DFT results

[r2SCAN] IrAuSb4 (P2_1/c, monoclinic): absorptive part of the interband relative permittivity at 3 eV = 20, absorptive part of the interband relative permittivity at 5 eV = 9.3
[r2SCAN] BaCu2Sn2 (C2/m, monoclinic): absorptive part of the interband relative permittivity at 0.5 eV = 18, absorptive part of the interband relative permittivity at 0.75 eV = 17, absorptive part of the interband relative permittivity at 1 eV = 14, absorptive part of the interband relative permittivity at 1.25 eV = 15, absorptive part of the interband relative permittivity at 1.5 eV = 17, absorptive part of the interband relative permittivity at 2 eV = 16